First-principles data

1. amorphous InGaZnO4 of low density (5.53 g/cm³), In atom (bonded to 5 O and 1 H; to 6 O without the defect; 1.95 Å from the defect) at an O vacancy holding two H (charge +2; as one H on metal and a hydroxyl; the missing O was bonded to 2 In and 1 Zn; nearest metals In at 2.1 Å, In at 2.1 Å, Zn at 2.6 Å, Zn at 3.6 Å and Zn at 3.6 Å): DFT (r2SCAN) (remark: not checked against measurements; a learned potential made the glass; without the cell's charged background, about 0.2 eV higher per unit of positive charge; with the core hole its sign may differ) In 1s binding energy shift without final-state effects, relative to the In average in the defect-free film 0.52 eV, In 1s binding energy shift in the initial-state approximation, relative to the same atom without the defect 0.72 eV